DFT results

compound	system	functional	remark	result
amorphous GeSe2	reaction Ge-Se + HBr → Ge-Br + H-Se of one molecule with one Ge-Se bond, mean over 3 typical bonds	r2SCAN on r2SCAN+rVV10 geometries	barely checked against measurements; a learned potential made the glass; probably about 0.2 eV too low, to judge by coupled cluster on molecules; at some sites the attacked bond doesn't fully break; at some sites a higher saddle may lie on the way	transition-state energy (relative to the free gas and the empty glass) 1.30 eV; activation barrier (from the molecule's lowest state beside the bond) 0.94 eV
borosilicate glass with four B to 15 Si (modelled as Si30B8O72)	reaction Si-O + NH3 → Si-NH2 + H-O of one molecule with one Si-O bond, at one 1.62 Å bond picked for a low transition state, with the attacked Si bonded to 4 O, and the leaving O to 1 B and 1 Si at an angle of 126° to the bond	PBE0-D3(BJ) on r2SCAN+rVV10 geometries	barely checked against measurements; the glass is a bond-switching model; probably about 0.2 eV too low, to judge by coupled cluster on molecules; the highest of 2 saddles; a higher saddle may lie on the way	transition-state energy (relative to the free gas and the empty glass) 0.74 eV; activation barrier (from the molecule's lowest state beside the bond) 0.92 eV
Si₃₂P₄O₇₄ supercell representing PSG with Si/P = 8	reaction P=O + HCl → P(Cl)-OH of one molecule with one P=O bond, minimum over the sampled bonds of this type	PBE0-D3(BJ) on r2SCAN+rVV10 geometries	barely checked against measurements; the glass is a bond-switching model; probably about 0.2 eV too low, to judge by coupled cluster on molecules	transition-state energy (relative to the free gas and the empty glass) 0.83 eV
amorphous ZnSnO3	reaction Zn-O + H2O → Zn-OH + H-O of one molecule with one Zn-O bond, mean over 3 typical bonds	r2SCAN on r2SCAN+rVV10 geometries	barely checked against measurements; a learned potential made the glass; probably about 0.2 eV too low, to judge by coupled cluster on molecules; the search is unsure in glasses with a metal; a higher saddle may lie on the way; at some sites the energy may include a settling of the glass; at some sites the H passes by way of another atom	transition-state energy (relative to the free gas and the empty glass) 1.56 eV